DFT results

methylated amorphous SiO2 as a model for SiOCH, with 2.8 Si–CH3 nm⁻² and 1.4 OH nm⁻², reaction O-H* + SiMe2(tBu)(NMe2) → O-SiMe2(tBu)* + HNMe2 (SiMe2(tBu)(NMe2) = (tert-butyl)(dimethylamino)dimethylsilane), 1.45 nm² supercell, gas pressure 10 Pa / transition-state theory on optB88-vdW//r2SCAN+rVV10 (remark: not checked against measurements; one patch of a glass that a learned potential made; the slab may have a lower form) / log10 of the rate constant of desorption of the gaseous product in s⁻¹ (250 °C) 11.8
gas-phase reaction TiCl3(OiPr) → TiCl3(OH) + propene / r2SCAN-D4//PBE0-D3(BJ) (remark: not checked against measurements) / reaction enthalpy at 298 K 93.8 kJ/mol
the aqueous cleavage of the Ga-P bond of Ga(OH)2(H2O)-PH2 (a cluster model of GaP) by HF, 1 further explicit water, etchant at 1 mol/L, a path on which the metal first binds the new group / DLPNO-CCSD(T)/CBS//B3LYP-D4 plus ωB97M-V/SMD solvation (remark: this method missed its lab check; the change with temperature is unreliable; the metal has fewer neighbors than in many solids, so may react far more easily than its film; the metal may hold too few waters; ωB97M-V's barriers on metals are below measured ones) / log10 of the Eyring rate per bond in s⁻¹ (80 °C, 1 mol/L of etchant) 2.2
CH3C(C)C(CH3)CHO + O → CH3C(C)C(CH3)CO + OH reaction with all species adsorbed on Ru(10-15) / r2SCAN+rVV10//rev-vdW-DF2 (remark: the same calculation in rev-vdW-DF2 missed its lab check) / activation barrier from the separately adsorbed reactants 1.99 eV
the Lu adatom on Al/Lu-terminated L12 Al3Lu(100), ideal cut, lowest-energy termination / PBEsol + transition-state theory with r2SCAN vibrations (remark: the same calculation in r2SCAN missed its lab check on pure metals' adatoms; the barrier is too low for transition-state theory) / log10 of the defect's own diffusion coefficient in cm²/s at 300 °C -4.7 / log10 of the surface mass-transport diffusivity δD in cm³/s at 100 °C (stoichiometric crystal) -48.0 / log10 of the surface mass-transport diffusivity δD in cm³/s at 300 °C (stoichiometric crystal) -34.6 / log10 of the surface mass-transport diffusivity δD in cm³/s at 400 °C (stoichiometric crystal) -30.8
gaseous CuCl2, name: copper dichloride / ωB97M-V//ωB97X-D3(BJ) / Cu 3d share of the extra electron's orbital in the relaxed anion 64 % / Cl 3p share of the extra electron's orbital in the relaxed anion 35 % / root-mean-square radius of the extra electron's orbital in the relaxed anion 1.6 Å
wurtzite InN [P6_3mc], Al_{i} defect / r2SCAN with HSE06 band edges + a hydrogenic model with r2SCAN's band mass (remark: an unsure finite-size correction; a lower state may be missing; this method missed its lab check) / transition level above valence band (+3/+2) 0.63 eV / transition level below conduction band (+3/+2) 0.05 eV / transition level above valence band (+2/+1) 0.66 eV / transition level below conduction band (+2/+1) 0.02 eV / transition level above valence band (+1/0) 0.67 eV / transition level below conduction band (+1/0) 0.01 eV
Pca2₁ Hf0.5Zr0.5O2 with 6.25% La on cation sites and 3.12% F on anion sites, at zero stress, single quasirandom Hf15Zr15La2O62F2 supercell without domain walls, tensor axes: 1 long axis, 3 along P (P = 0 in fluorite) / DFT-PBEsol (remark: not checked against measurements) / piezoelectric constant e33 -1.44 C/m² / piezoelectric constant e31 -1.60 C/m² / piezoelectric constant e32 -1.41 C/m² / piezoelectric constant e15 -0.25 C/m² / piezoelectric constant e24 0.76 C/m²